Calculated properties

## β-Si3N4(0001) surface with 6.0 NH2/nm² and 6.0 NH/nm², reaction N-H* + YCp3 → N-Y(C5H5)2* + CpH (first ligand exchange), periodic cell with a 1.50 nm² cross section
r2SCAN+rVV10 results
newly formed Y–N bond distance in the final state: 2.19 Å